Simulation summary

At the HSE06 on r²SCAN geometries level, an In atom (bonded to 7 O; to 6 O without the defect; 3.73 Å from the defect) at an O vacancy holding two H (charge 0; as two H on metals; the missing O was bonded to 1 In and 2 Ga; nearest metals Ga at 2.0 Å, Ga at 2.0 Å, In at 2.4 Å, Zn at 2.9 Å and Zn at 3.0 Å) in amorphous InGaZnO4 (remark: such values missed their lab check, which had only other elements; a learned potential made the glass) shows a ¹¹⁵In quadrupolar coupling constant C_Q of 95 MHz.